Simulation summary

Pt2Ga3 [P-3m1] by r2SCAN => formation energy per atom -0.64 eV per atom
CuB3O5 [P212121] by HSE06 => net spin moment 0.00 Bohr magnetons per atom
SrLaCrO4 [I4mm] by r2SCAN+U => modulus of elasticity in shear 89 GPa, Young's modulus 224 GPa
Mn2Sc3In2Ti4N8 [P-3m1], neutral Va(Mn) center by r2SCAN => change in net magnetic moment per vacancy 3.53 Bohr magnetons
GdMgAlO4 [P21/c] by r2SCAN => modulus of elasticity in shear 104 GPa, Young's modulus 263 GPa
Ag10Si4O13(01-1) surface [P-1] by r2SCAN => surface energy σ 0.54 J/m2
Tb6Mg23 [Fm-3m] by r2SCAN => crystallographic density Dx 3.49 g/cm3, ΔE vs. competing phases 18 meV atom⁻¹, density of states at the Fermi level 0.61 per eV per atom
Sc9Ti3N13 [R3] by r2SCAN => modulus of elasticity in shear 147 GPa, Young's modulus 351 GPa
Cu6P2Se5S3 [Pm] by DD-RSH-CAM with spin-orbit coupling => computed band gap 1.69 eV
Ag15Cd8SnGe8BSe31 [P1] by HSEsol => volume per atom 25.5 A^3/atom
YThSi2(021) surface [Cmcm] by r2SCAN => electron work function 2.61 eV
BaHgSe [P4/nmm] by r2SCAN+rVV10 => computed band gap 0.37 eV
CsCdZn3Ga3Al2Te3Se9 [P1] by r2SCAN+rVV10 => bulk modulus B 37 GPa
WAl3 [C2/m], (100) surface by r2SCAN => surface energy σ 2.02 J/m2
K19BaO(CN2)8F3 [C2], (010) surface by r2SCAN+rVV10 (remark: may be polar) => surface energy σ 0.41 J/m2
LuCuSe2 [Pnma] by r2SCAN => ε∞ (r2SCAN) 8.07
Pd3Tl(10-10) surface [P63/mmc] by RPBE => RPBE-calculated oxygen adsorption energy ΔE_O* 1.97 eV, ΔE_OH* (RPBE) 1.04 eV, RPBE ΔΔE_ads (O − OH) 0.93 eV
Rb3V5O14 [P31m], ion: Cu, by: interstitial, directions: 1 by a search for hops corrected in HSE06 (with a learned potential, which alone relaxed some or all structures) => HSE06 diffusion barrier for interstitial copper along the most favourable path 1.07 eV
Zr8Ti15GeO47 [P1] by r2SCAN => volume per atom 10.7 A^3/atom
BaTa2O6 [Pbam] by HSE06 => computed direct gap Eg^dir 5.08 eV, computed SOC-corrected band gap 4.45 eV [measured: BaTa2O6 (orthorhombic): band gap 4.1 eV; BaTa2O6 (tetragonal, P4/mbm): band gap 3.8 eV]
GdBi23TeSe29S6 [Cm] by r2SCAN+rVV10 => volume per atom 29.9 A^3/atom
La3YSi4O13 [P-1], (1-10) surface by r2SCAN => surface energy σ 1.08 J/m2
Ti5V4C6 [P21/m] by r2SCAN => computed band gap 0.00 eV
GaAl12 [R-3] by r2SCAN => net spin moment 0.00 Bohr magnetons per atom